First-principles data

1. asymmetric-dimer Si0.5Ge0.5(100)-p(2×2) dosed from the pristine state to 8.2 adsorbed H per nm², removal of one surface atom as GeH2(g), 1.23 nm^2 surface supercell: rev-vdW-DF2//r²SCAN+rVV10 (remark: not checked against measurements; a rebuilt layer, which a real surface needn't reach; an upper bound; one random arrangement of the alloy) removal energy at the easiest site found, with any ligands taken from the surface 3.51 eV
2. originally adsorbate-free Si(100) with buckled dimer rows in p(2×2) order, with 0.8 S nm⁻² added by adsorption, removal of one surface atom as Si(g), 1.18 nm^2 surface supercell: HSE06//r²SCAN+rVV10 (remark: not checked against measurements; an upper bound) removal energy at the easiest site found, with any ligands taken from the surface 4.69 eV
3. bare TiO2-terminated tetragonal SrTiO3(001) after adsorption of 2.5 HF per nm², removal of one surface atom as SrF2(g), 1.21 nm^2 surface supercell: HSE06//r²SCAN+rVV10 (remark: not checked against measurements; a rebuilt layer, which a real surface needn't reach; an upper bound) removal energy at the easiest site found, with any ligands taken from the surface 4.14 eV
4. H-passivated 4H-SiC(0001), one H per surface Si, after H→Br exchange of 6.1 atoms per nm², removal of one surface atom as SiBr4(g), 0.98 nm^2 surface supercell: RPBE//r²SCAN+rVV10 (remark: not checked against measurements; an upper bound; on the hexagonally stacked one of this polytype's two terraces) removal energy at the easiest site found, with any ligands taken from the surface 6.03 eV